Computed values

DFT-r2SCAN predicts that the Zn$_{Ga}$ defect in VRh$_{3}$Ga$_{2}$ in P4/mmm (substituted fraction x = 1/8) has a substitution energy of 0.25 eV.
PET-OMAD-S (machine-learned potential) gives the Ag$_{Zn}$ defect in stannite Cu$_{2}$ZnSiTe$_{4}$ (substituted fraction x = 1/4) a substitution energy of 0.65 eV.
WC predicts that the Ta$_{Ti}$ defect (site 2 of 3) in lithium hexatitanate in C2/m (substituted fraction x = 1/12) (remark: doubtful: it includes the strain energy of another functional's geometry) has a substitution energy of 1.21 eV.
AM05 gives the Sb$_{Po}$ defect in NaLiPo in P4/nmm (substituted fraction x = 1/8) (remark: doubtful: it includes the strain energy of another functional's geometry) a substitution energy of 1.64 eV.
DFT-r2SCAN predicts that the Zr$_{Ti}$ defect in titanium disilicide in P3$_{2}$12 (substituted fraction x = 1/9) has a substitution energy of 0.37 eV.
PET-OMat-S (machine-learned potential) gives V substituting for Ti in SrTiIr in P4/nmm (1 in 8) a substitution energy of 0.91 eV.
DFT-r2SCAN gives the In$_{Ga}$ defect (9-fold site) in MnGa$_{5}$ in I4/mcm (substituted fraction x = 1/20) a substitution energy of 0.17 eV.
DFT-r2SCAN gives the Li$_{V}$ defect (7-fold site) in V$_{5}$S$_{4}$ in I4/m (substituted fraction x = 1/15) a substitution energy of -0.12 eV.